DFT results

When K3NaMgCl6 (R-3c) is calculated with r²SCAN+rVV10, the calculated band-gap energy is 5.9 eV. We ran hybrid DFT (HSE06) on NaSr2InAs2Te (C2/m) and found that its calculated band-gap energy is 1.1 eV. We ran hybrid DFT (HSE06) on Sn3Si2Te6 (R-3c) and found that its calculated band-gap energy is 1.3 eV. When rock-salt LaS (Fm-3m) is calculated with DFT (r2SCAN), the calculated band-gap energy is 0.0 eV. When it is measured, the band gap is 0 eV (a metal, no gap). When YAuO2 (R-3m) is calculated with hybrid DFT (HSE06), the calculated band-gap energy is 3.6 eV. When NbMo2O8F (P21/m) is calculated with HSE06+D3, the calculated band-gap energy is 3.7 eV. We ran hybrid DFT (HSE06) on Mg2ZnO3 (Immm) and found that its calculated band-gap energy is 4.8 eV. We ran DFT (r2SCAN) on CoAlF6 (Fm-3m) and found that its calculated band-gap energy is 0.9 eV.